At the r2SCAN+D3(BJ) level, a sheet of Th2S2SeH2 (R-3m) (3 layers) shows an electron effective mass m* of 0.67 m_e. At the GGA-PBEsol level, Cs2PbZn2S4 (C2/m) shows an electron effective mass m* of 0.47 m_e. According to GGA-PBEsol, triclinic Zn4Al3InN4O4 (P1) has an electron effective mass m* of 0.23 m_e. At the mBJ level, rhombohedral Ca3GeN3 (R-3) shows an electron effective mass m* of 0.84 m_e. At the rVV10 level, monoclinic TaNb2Se6H3 (Cm) (remark: doubtful) shows an electron effective mass m* of 0.62 m_e. According to r²SCAN, monoclinic Ca2Li8AsP3 (Pm) (remark: doubtful) has an electron effective mass m* of 0.44 m_e. According to r²SCAN, monoclinic Cr2CuAgSbS6 (C2) (remark: doubtful) has an electron effective mass m* of 0.69 m_e. According to r2SCAN+D3(BJ)-ATM+SOC, 1T-PtS2 has an electron effective mass m* of 0.34 m_e. According to r2SCAN+SOC, monoclinic cesium cadmium tin telluride Cs2Cd2SnTe4 (C2/m) (remark: doubtful) has an electron effective mass m* of 0.34 m_e. At the r2SCAN+D3(BJ) level, a freestanding sheet of monoclinic Sc2Bi2Sb2Te9 (Cm) (1 layer) shows an electron effective mass m* of 0.74 m_e. According to GGA-PBEsol, rhombohedral sodium aluminum tin oxide NaAlSn2O6 (R3) has an electron effective mass m* of 0.28 m_e. At the r2SCAN+SOC level, trigonal barium tin telluride Ba2SnTe3 (P-3m1) shows an electron effective mass m* of 0.27 m_e. According to r²SCAN, monoclinic MgCd4SeTe4 (Cm) has an electron effective mass m* of 0.12 m_e. According to rMS-RPBEl, monoclinic Cd3ZnTe2Se2 (C2) has an electron effective mass m* of 0.08 m_e. According to GGA-PBEsol, tetragonal indium gallium aluminum arsenide In2Ga2AlAs5 (I-4m2) (remark: doubtful: the gap is so narrow that the bands may be inverted) has an electron effective mass m* of 0.02 m_e. According to HLE16, Al2Se3 (Cm) has an electron effective mass m* of 0.34 m_e. At the HSE06 level, monoclinic CuAlSeTe (Cc) shows an electron effective mass m* of 0.15 m_e. At the HSE06 level, Fr2NiHF3 (Fmm2) shows an electron effective mass m* of 1.72 m_e. According to LDA, rhombohedral ZrTeHI (R3m) has an electron effective mass m* of 0.61 m_e. According to HISS, rhombohedral rubidium scandium telluride RbScTe2 (R-3m) has an electron effective mass m* of 0.54 m_e. At the rVV10 level, a freestanding sheet of monoclinic strontium calcium iodide SrCaI4 (P2/m) (2 layers) (remark: doubtful) shows an electron effective mass m* of 0.55 m_e. At the LDA level, monoclinic Al4Se5S (Cm) shows an electron effective mass m* of 0.50 m_e. According to r2SCAN+SOC, rhombohedral Mg2Zn3S3Te2 (R3m) has an electron effective mass m* of 0.22 m_e. According to r2SCAN+D3(BJ), a freestanding sheet of monoclinic InGa3Se3S (Pm) (2 layers) has an electron effective mass m* of 0.18 m_e. According to GGA-PBEsol, tetragonal ZnAl2SiAs4 (I-42m) has an electron effective mass m* of 0.37 m_e. At the rev-vdW-DF2 level, monoclinic W4Se2STe5 (Cm) shows an electron effective mass m* of 0.47 m_e. According to rVV10, orthorhombic SbAsTe3 (Pnma) has an electron effective mass m* of 0.10 m_e. At the r²SCAN level, Th2NBiO (I-4m2) shows an electron effective mass m* of 0.50 m_e. At the LDA level, tetragonal LiZnPO4 (I-4) shows an electron effective mass m* of 0.55 m_e. According to HSE06+D3(BJ), a sheet of InGeTe3 (P-31m) (1 layer) has an electron effective mass m* of 0.41 m_e. At the rev-vdW-DF2 level, a freestanding sheet of triclinic Re2S3Se (P-1) (1 layer) shows an electron effective mass m* of 0.62 m_e. At the HSE06+D3 level, a freestanding sheet of orthorhombic titanium sulfide TiS3 (Cmcm) (1 layer) shows an electron effective mass m* of 0.54 m_e.